Calculated properties

[r2SCAN meta-GGA] rock-salt indium monophosphide [Fm-3m], interstitial He atom (He_i): He–host binding energy for a single guest atom = -1.83 eV, relaxation volume of one He interstitial = 8.4 Å³, difference in total cell magnetic moment (with minus without one interstitial He atom) = 0.00 μ_B
[r2SCAN meta-GGA] tantalum germanide (Ta2Ge) [Pnma], interstitial He atom (He_i): He–host binding energy for a single guest atom = -3.94 eV, relaxation volume of one He interstitial = 8.3 Å³, difference in total cell magnetic moment (with minus without one interstitial He atom) = 0.00 μ_B
[r2SCAN meta-GGA] ZrOsSi [Pnma], interstitial He: He–host binding energy for a single guest atom = -3.19 eV, relaxation volume of one He interstitial = 5.4 Å³, difference in total cell magnetic moment (with minus without one interstitial He atom) = 0.00 μ_B
[r2SCAN meta-GGA] Fe5SiB2 [I4/mcm], interstitial He atom (He_i): He–host binding energy for a single guest atom = -3.81 eV, relaxation volume of one He interstitial = 7.3 Å³, difference in total cell magnetic moment (with minus without one interstitial He atom) = 0.07 μ_B
[r2SCAN meta-GGA] niobium cobalt silicide (Nb4CoSi) [P4/mcc], interstitial He atom (He_i): He–host binding energy for a single guest atom = -3.33 eV, relaxation volume of one He interstitial = 5.6 Å³, difference in total cell magnetic moment (with minus without one interstitial He atom) = 0.00 μ_B
[DFT (PBEsol)] W2C (tungsten hemicarbide) [Pbcn], interstitial He atom (He_i): He–host binding energy for a single guest atom = -4.62 eV, relaxation volume of one He interstitial = 4.8 Å³, difference in total cell magnetic moment (with minus without one interstitial He atom) = 0.00 μ_B
[r²SCAN+rVV10] wurtzite MgTe [P63mc], interstitial He: He–host binding energy for a single guest atom = -0.25 eV, relaxation volume of one He interstitial = 4.4 Å³, difference in total cell magnetic moment (with minus without one interstitial He atom) = 0.00 μ_B
[r2SCAN meta-GGA] scandium gallium sulfide (Sc5GaS4) [I4/m], interstitial He atom (He_i) (remark: in a cell of 20 atoms): He–host binding energy for a single guest atom = -2.37 eV, relaxation volume of one He interstitial = 9.6 Å³